Computed values

| Compound | System | Method | Remark | Initial-state O 1s BE shift vs. the overall O mean, averaged over the 4 atoms with 1 In and 3 Zn nearest neighbors [eV] |
|---|---|---|---|---|
| a-InGaZnO₄ (low density, 5.24 g/cc) | 96 O atoms, defect-free, quenched sample 3 | r2SCAN meta-GGA | not checked against measurements; a learned potential made the glass | 0.22 |